{"compound": "SnGa4Te9", "space_group": "P4, tetragonal", "method": "r²SCAN+rVV10", "volume [Å³/atom]": 31.6}